First-principles data

Formula & System & Method & Remark & Result \\
\hline
bare Ag(111) & ordered monolayer of the carboxylic acid C5H10O2 (R-COOH → RCOO* + ½ H2, R = butyl), 5.56 molecules per nm², 2 per cell & rev-vdW-DF2 & not checked against measurements & reaction energy per molecule (from the uncoated surface and the gas, negative if favourable) -0.54 eV; reaction energy per area (from the uncoated surface and the gas, negative if favourable) -3.0 eV/nm²; work function of the uncoated surface 4.77 eV \\
bare Ru(0001) & ordered monolayer of the phosphonic acid C11H26NO3P (R-PO(OH)2 → RPO3H* + ½ H2, R = 11-aminoundecyl), 3.17 molecules per nm², 1 per cell & BEEF-vdW on rev-vdW-DF2 geometries & not checked against measurements & reaction energy per molecule (from the uncoated surface and the gas, negative if favourable) -2.30 eV; work function of the uncoated surface 5.23 eV \\